Computed values

Ni (space group Fm-3m), adsorbed atomic S on the (111) surface, unreconstructed, with the B step (close-packed, with a triangular microfacet), on the vicinal (332) surface with terraces 11.3 Å wide, one S per 7.3 Å of step, with S in the terrace's middle, in an hcp hollow, bonded to 3 Ni of the terrace
functional: RPBE on rescaled PBEsol geometries
remark: not checked against measurements
E − E(most stable terrace site): 0.06 eV

Ru (elemental ruthenium) (space group #194), adsorbed atomic Cl on the (0001) surface, (01-19) vicinal slab, no reconstruction, alternating A/B steps, avg. terrace width 10.5 Å, coverage: 1 Cl per 8.1 Å of step, site: fcc at B step (close-packed, triangular microfacet), Cl-Ru bonds: 2 edge + 1 terrace
functional: r2SCAN+rVV10 on rescaled PBEsol geometries
remark: not checked against measurements
E − E(most stable terrace site): -0.23 eV

Cu (copper) (space group #225), adsorbed atomic Cl on the (111) surface, Cl at the A-type step, bound to 2 step-edge and 1 terrace Cu atoms, unreconstructed vicinal (557) surface, terrace width 12.4 Å, one Cl per 7.6 Å of step length
functional: RPBE on rescaled PBEsol geometries
remark: not checked against measurements
E − E(most stable terrace site): -0.30 eV

Pt (platinum) (space group #225), adsorbed atomic O on the (111) surface, stepped (332) slab, no reconstruction, step type: B (close-packed, triangular microfacet), terrace width: 12.8 Å, coverage: 1 O per 8.3 Å of step, site: step, bonded neighbors: 2 edge Pt
functional: r2SCAN+rVV10 on rescaled PBEsol geometries
remark: not checked against measurements
E − E(most stable terrace site): 0.02 eV

Ag (space group Fm-3m), adsorbed atomic S on the (111) surface, unreconstructed, with the A step (close-packed, with a square microfacet), on the vicinal (557) surface with terraces 14.1 Å wide, one S per 8.6 Å of step, with S at the step, bonded to 2 Ag of the step's edge and 2 Ag of the step's foot
functional: r2SCAN+rVV10 on rescaled PBEsol geometries
remark: not checked against measurements; sensitive to the k-mesh
E − E(most stable terrace site): -0.31 eV

Mo (space group Im-3m), adsorbed atomic F on the (110) surface, unreconstructed, with the step along [1-11], on the vicinal (5 4 -1) surface with terraces 11.5 Å wide, one F per 8.1 Å of step, with F in the terrace's middle, bonded to 3 Mo of the terrace
functional: r2SCAN+rVV10 on rescaled PBEsol geometries
remark: not checked against measurements
E − E(most stable terrace site): 0.00 eV

Rh (elemental rhodium) (space group #225), adsorbed atomic O on the (111) surface, unreconstructed vicinal (557) surface with A-type steps (close-packed, square microfacet), terrace width 13.1 Å, one O per 8.0 Å of step length, O in the hcp hollow site at the terrace center, bound to 3 terrace Rh atoms
functional: RPBE on rescaled PBEsol geometries
remark: not checked against measurements
E − E(most stable terrace site): 0.09 eV